DFT (r2SCAN) run on nickel monosilicide (NiSi) (Pnma), As_Si–N_Ni pair with N off-center, MnP structure, 96-atom host supercell, relaxed distance 4.15 Å, ideal site distance 3.48 Å, no common host neighbors, N with 3 Si and 1 Ni neighbors finished: shortest N-Si interatomic distance = 1.80 Å, N off-site displacement = 1.03 Å